| Compound | Space group | Functional | Volume [Å³/atom] |
|---|---|---|---|
| IrNi2CuPtAl5 | Cm | PBEsol | 13.9 |
| monoclinic Sc₃Al₂InN₆ | Cm, monoclinic | vdW-DF2 | 11.6 |